Calculated properties

According to r²SCAN, Be on Ga's site next to Te on As's site in CuAu-I ordered InGaAs2 in P-4m2 (In and Ga in alternate (001) planes (the real alloy is mostly random), charge 0) (remark: such values missed their lab check, which had only other elements; one k-point can split like atoms by about 0.3 eV) has an initial-state Ga 2p binding-energy shift from the perfect crystal (one atom 3.5 Å from the defect's centre) of 0.23 eV, an initial-state In 3d binding-energy shift from the perfect crystal (mean over 2 atoms 3.5 Å from the defect's centre) of 0.21 eV, an initial-state Ga 2p binding-energy shift from the perfect crystal (mean over 2 atoms 4.2 Å from the defect's centre) of -0.01 eV, an initial-state In 3d binding-energy shift from the perfect crystal (one atom 4.3 Å from the defect's centre) of -0.03 eV, an initial-state In 3d binding-energy shift from the perfect crystal (mean over 2 atoms 5.0 Å from the defect's centre) of -0.08 eV and an initial-state Ga 2p binding-energy shift from the perfect crystal (one atom 5.1 Å from the defect's centre) of -0.09 eV. According to r²SCAN, an interstitial tungsten atom in GaN (charge state 0) (remark: such values missed their lab check, which had only other elements; metastable, as the same atoms form a lower defect) has an initial-state Ga 2p binding-energy shift from the perfect crystal (one atom 2.3 Å from the defect's centre, the lower in value of 2 sorts there) of -0.04 eV, an initial-state Ga 2p binding-energy shift from the perfect crystal (one atom 2.3 Å from the defect's centre, the higher in value of 2 sorts there) of 0.02 eV, an initial-state Ga 2p binding-energy shift from the perfect crystal (one atom 2.5 Å from the defect's centre) of 0.04 eV, an initial-state Ga 2p binding-energy shift from the perfect crystal (one atom 2.7 Å from the defect's centre) of -0.05 eV, an initial-state Ga 2p binding-energy shift from the perfect crystal (mean over 2 atoms 2.8 Å from the defect's centre) of 0.01 eV and an initial-state Ga 2p binding-energy shift from the perfect crystal (one atom 3.5 Å from the defect's centre) of -0.04 eV. According to r²SCAN, a complex of a gallium vacancy and gallium-site magnesium in GaP (charge state -2) (remark: such values missed their lab check, which had only other elements; one k-point can split like atoms by about 0.3 eV) has an initial-state Ga 2p binding-energy shift from the perfect crystal (mean over 2 atoms 4.2 Å from the defect's centre) of -0.77 eV, an initial-state P 2p binding-energy shift from the perfect crystal (one atom 4.2 Å from the defect's centre) of -0.86 eV, an initial-state Ga 2p binding-energy shift from the perfect crystal (one atom 4.8 Å from the defect's centre) of -0.76 eV and an initial-state Ga 2p binding-energy shift from the perfect crystal (one atom 5.2 Å from the defect's centre) of 0.32 eV. According to r²SCAN, a complex of gallium-site tin and arsenic-site carbon in GaAs (charge state 0) (remark: such values missed their lab check, which had only other elements; one k-point can split like atoms by about 0.3 eV) has an initial-state Ga 2p binding-energy shift from the perfect crystal (mean over 3 atoms 2.6 Å from the defect's centre) of -0.04 eV, an initial-state Ga 2p binding-energy shift from the perfect crystal (mean over 3 atoms 5.3 Å from the defect's centre) of 0.11 eV and an initial-state Ga 2p binding-energy shift from the perfect crystal (mean over 2 atoms 5.6 Å from the defect's centre) of -0.11 eV.